Calculated properties

Compound & Case & Theory & Ge–O interatomic distance (3 closest O neighbours) [Å] & Radial force constant k$_{r}$ between Ge and each of its 3 nearest O neighbours [eV/Å²] & Separation between germanium and its 4th closest neighboring oxygen atom [Å] & Bond-stretching force constant k between Ge and its 4th closest O atom [eV/Å²] \\
\hline
monoclinic Ga$_{2}$O$_{3}$ & Ge atom occupying a Ga lattice site, Ga_tet site, +1 charge state & r²SCAN & 1.78 & 20.1 & 1.79 & 17.8 \\